Calculated properties

formula; space group; system; method; result
ScSeS; P-1; -; DFT-PBEsol; "orientationally averaged effective hole mass (harmonic average) 0.230 m₀; G_Hill 33.97 GPa; E_VRH 85.71 GPa; Poisson's ratio (Voigt–Reuss–Hill average) 0.261; isotropic aggregate VP 4.987 km/s"
HfGeO4; P21212, No. 18; -; MS0; orientationally averaged effective hole mass (harmonic average) 1.588 m₀
PoHgSe2; C2/m; sheet, 3 layers; r²SCAN+D3(BJ); orientationally averaged effective hole mass (harmonic average) 0.776 m₀
CuAgHgSiS4; I-4, No. 82; -; DFT-PBEsol; "orientationally averaged effective hole mass (harmonic average) 0.293 m₀; G_Hill 22.84 GPa; E_VRH 62.31 GPa; highest phonon frequency at q = 0 for the cell used in the calculation 491.2 1/cm; enthalpy of mixing ΔH_mix from the I-42m end members Ag2HgSiS4 and Cu2HgSiS4 0.598 meV/atom; Poisson's ratio (Voigt–Reuss–Hill average) 0.364"